DFT results

Compound	Symmetry	Case	Theory	Result
one Cd atom on a free-standing h-BN monolayer with a four-atom vacancy (one N atom plus its three nearest neighbors removed)	-	as adsorbed	r2SCAN+rVV10	net atomic charge of Cd from Bader analysis 1.25 e; Hirshfeld-partitioned spin magnetization on Cd 0.00 μ_B; total magnetic moment 2 μ_B; shortest cadmium–nitrogen distance 2.45 Å
cubic Cu	Fm-3m	Cu-site Cd at the (111) ISF	DFT-r2SCAN	Bader charge of Cd at the site nearest the fault plane 0.19 e; distance between cadmium and its closest atom, for Cd on the site nearest the fault plane 2.599 Å; net atomic charge of Cd from Bader analysis, far from the fault 0.19 e; Cd nearest-neighbour distance far from the fault plane 2.598 Å; relaxation volume far from the fault 8.5 Å3